wurtzite-structure Al₀.₆₇Sc₀.₃₃N with 16.7% of its cation sites occupied by Ga, (0001) film at +1% biaxial strain, one quasi-random Al24Sc16Ga8N48 cell, single domain
functional: LDA
remark: not checked against measurements
piezoelectric coefficient e33: 3.02 C/m2
piezoelectric coefficient e31: -0.76 C/m2
piezoelectric coefficient e15: -0.21 C/m2
thin-film piezoelectric stress constant e31,f (clamped): -3.09 C/m2

Sc-doped polar orthorhombic Hf₀.₅Zr₀.₅O₂ (Pca2₁) with Sc on 6.25% of cation sites and charge-compensating vacancies on 1.56% of O sites, (111) film at -2% biaxial strain, one quasi-random Hf15Zr15Sc2O63 cell, single domain, axis 1 the long one and 3 along the polarization as counted from fluorite
functional: r2SCAN
remark: not checked against measurements
piezoelectric coefficient e33: -1.43 C/m2
piezoelectric coefficient e31: -1.01 C/m2
piezoelectric coefficient e32: -1.55 C/m2
piezoelectric coefficient e15: -0.13 C/m2
piezoelectric coefficient e24: 0.72 C/m2

polar orthorhombic Hf₀.₇₅Zr₀.₂₅O₂ (S.G. 29, Pca21), 3.12% O site vacancies, uncompensated, stress-free, one quasi-random Hf24Zr8O62 cell, single domain, axis 1 the long one and 3 along the polarization as counted from fluorite
functional: r²SCAN+rVV10
remark: not checked against measurements
piezoelectric coefficient e33: -1.80 C/m2
piezoelectric coefficient e31: -1.47 C/m2
piezoelectric coefficient e32: -1.52 C/m2
piezoelectric coefficient e15: -0.21 C/m2
piezoelectric coefficient e24: 0.64 C/m2

Y-doped polar orthorhombic Hf₀.₅Zr₀.₅O₂ (Pca2₁) with Y on 6.25% of cation sites and charge-compensating vacancies on 1.56% of O sites, (111) film at 0% biaxial strain, one quasi-random Hf15Zr15Y2O63 cell, single domain, axis 1 the long one and 3 along the polarization as counted from fluorite
functional: PBEsol
remark: not checked against measurements
piezoelectric coefficient e33: -1.25 C/m2
piezoelectric coefficient e31: -1.19 C/m2
piezoelectric coefficient e32: -1.44 C/m2
piezoelectric coefficient e15: -0.18 C/m2
piezoelectric coefficient e24: 0.71 C/m2

B-doped polar orthorhombic Hf₀.₅Zr₀.₅O₂ (Pca2₁) with B on 6.25% of cation sites and charge-compensating vacancies on 1.56% of O sites, stress-free, one quasi-random Hf15Zr15B2O63 cell, single domain, axis 1 the long one and 3 along the polarization as counted from fluorite
functional: LDA
remark: not checked against measurements
piezoelectric coefficient e33: -1.29 C/m2
piezoelectric coefficient e31: -0.53 C/m2
piezoelectric coefficient e32: -1.04 C/m2
piezoelectric coefficient e15: 0.05 C/m2
piezoelectric coefficient e24: 0.71 C/m2

wurtzite AlN co-doped with Zn (16.7% of cation sites) and Ta (8.33% of cation sites), stress-free, one quasi-random Al36Zn8Ta4N48 cell, single domain
functional: HSE06
remark: not checked against measurements
piezoelectric coefficient e33: 1.55 C/m2
piezoelectric coefficient e31: -0.49 C/m2
piezoelectric coefficient e15: -0.26 C/m2
thin-film piezoelectric stress constant e31,f (clamped): -1.04 C/m2

polar orthorhombic (Pca21) HfO2 with Ca on 3.12% of the cation sites and compensating vacancies on 1.56% of the O sites, (111) film at 0% biaxial strain, one quasi-random Hf31CaO63 cell, single domain, axis 1 the long one and 3 along the polarization as counted from fluorite
functional: r²SCAN+rVV10
remark: not checked against measurements
piezoelectric coefficient e33: -1.30 C/m2
piezoelectric coefficient e31: -1.36 C/m2
piezoelectric coefficient e32: -1.43 C/m2
piezoelectric coefficient e15: -0.20 C/m2
piezoelectric coefficient e24: 0.58 C/m2

polar orthorhombic (Pca21) Hf0.5Zr0.5O2 with Gd on 3.12% of the cation sites and F on 1.56% of the anion sites, stress-free, one quasi-random Zr16Hf15GdO63F cell, single domain, axis 1 the long one and 3 along the polarization as counted from fluorite
functional: r2SCAN
remark: not checked against measurements
piezoelectric coefficient e33: -1.38 C/m2
piezoelectric coefficient e31: -1.86 C/m2
piezoelectric coefficient e32: -1.65 C/m2
piezoelectric coefficient e15: -0.30 C/m2
piezoelectric coefficient e24: 0.68 C/m2